First-principles data

HSE predicts that a substitutional cobalt impurity at the aluminum site in aluminium nitride (charge -1, spin 3/2, about C3v symmetry, nucleus: Al with 4 N at 1.84 to 1.91 Å, 3.06 Å from the atom with the most spin, mean of 3 alike) has a quadrupole coupling constant C_Q(²⁷Al) of -4.73 MHz, a nuclear quadrupole coupling asymmetry η of 0.66, a Voronoi spin population of the atom of 0.004 electrons, an integrated p spin density inside the atomic PAW sphere of 0.001 electrons and a N_d↑ − N_d↓ in the atom's PAW sphere of 0.001 electrons.
r²SCAN on HSE06 geometries gives a substitutional beryllium impurity at the aluminum site in alpha-aluminium oxide (charge +2, spin 3/2, about C3 symmetry, nucleus: Al with 6 O at 1.85 to 1.97 Å, 1.92 Å from the atom with the most spin, mean of 3 alike) (remark: the sign means little, as η is near 1) a quadrupole coupling constant C_Q(²⁷Al) of -2.77 MHz.